According to r²SCAN+D3(BJ), Mo3WS6Se2 (space group Cm) (at 6 GPa) has a largest Mo–ligand distance in the first coordination shell of 2.500 Å and a ΔV/V_0 of -8.357 %.

At the GFN1-xTB (tight binding) level, GeSi5C6 (space group P3m1) (-4.5% biaxial strain in the (0001) plane, other dimensions held) shows an E_strained − E_unstrained of 81.13 meV atom⁻¹ and an avg. in-plane stress (+ = tension) of -27.69 GPa.

At the PBEsol level, NiCoGeSi (space group Pmc21) (ε_[001] = -2%, uniaxial) shows a near-Fermi-level density of states (DOS, window half-width ≈ 0.2 eV) of 0.333 states/eV per atom, an E_strained − E_unstrained of 1.621 meV atom⁻¹ and a σ (uniaxial, tension positive) of -1.887 GPa.

According to PBE, NiBN2 (space group P-6m2) (remark: doubtful) has an average electron speed at the Fermi level of 3.806 10⁵ m/s.

As measured, SnO2 (P42/mnm) has a formation enthalpy of -138.8 kcal/mol (rutile). According to PBE, tetragonal rutile SnO2 has an enthalpy of formation of -1.62 eV/atom.

At the PBEsol level, the ruthenium iron sulfide RuFeS4 (space group P2/m) (ε_biax = +1.5% in the (010) plane) (remark: without LO-TO splitting) shows a highest optical phonon frequency at Γ of 462 1/cm.

At the LAK level, TiZrLi4Si2O10 (space group P4mm) (ε_biax = +1.2% in the (001) plane) shows an average electron effective mass of 2.59 m₀.

According to PBEsol, intermetallic Sn3Bi2 (space group Pn-3m) (at 2 GPa) has a volume per atom of 35.7 Å³/atom.

At the PBEsol level, FeGa4 (space group Im-3m) (remark: doubtful) shows an enthalpy of formation of -0.16 eV/atom.

According to MACE-MPA-0 (machine-learned potential), the lead titanium zirconium oxide Pb2TiZrO6 (space group P4/mmm) (remark: without LO-TO splitting) has a highest optical phonon frequency at Γ of 716 1/cm.

At the HSEsol level, the indium scandium aluminum oxide InScAl2O6 (space group Cm) shows a calculated bandgap energy of 4.27 eV.

According to PET-OMat-S (machine-learned potential), GeSi3C (space group Cm) (+3% biaxial strain in the (001) plane) has an E_strained − E_unstrained of 18.25 meV atom⁻¹ and an avg. in-plane stress (+ = tension) of 5.707 GPa.